First-principles data

HSE06 gives Sn on Ga's site near the interface of amorphous HfO2 on amorphous InGa3Zn2O8 (2.6 Å into the amorphous InGa3Zn2O8 from interface 1) (remark: one site in one model; shallow levels aren't counted) a stable charge across the gap of amorphous InGa3Zn2O8 of 1 e.
r2SCAN predicts that substitutional Al on an Ga site near the amorphous Al$_{2}$O$_{3}$/amorphous InGa$_{3}$Zn$_{2}$O$_{8}$ interface (distance to interface 1 = 0.3 Å, in a-InGa$_{3}$Zn$_{2}$O$_{8}$, O coordination number 4) (remark: one site in one model; shallow levels aren't counted) has a stable charge across the gap of amorphous InGa3Zn2O8 of 0.00 e.